Computed values

compound & space group & case & theory & remark & max. atomic spin moment ms [μ_B] \\
\hline
GeS₂ & P4₂/nmc & substitutional indium impurity at the germanium site, 1/18 substitution & TASK & - & 0.062 \\
Tl2MnGeCl6 & R-3 & - & DFT (PBEsol) & not the ground state & 4.346 \\
HfVF₆ & Fm-3m & - & r2SCAN meta-GGA & - & 2.416 \\
Zr₂TaTiO₈ & C222 & - & r2SCAN meta-GGA & - & 0.821 \\
VTe2 & R3m & sheet, 1 layer & r2SCAN+D3(BJ) & - & 1.240 \\
NaTl₂CrCl₆ & P-3m1 & (11-20) facet, 13.8 Å slab & AM05 & - & 2.959 \\
CdCo₂F₆ & P-31m & - & BLYP & - & 2.656 \\
CoSe₂ & - & (001) film, approximately 10 Å thick, with S on the outermost Se sites & HSE06 hybrid DFT & - & 1.050 \\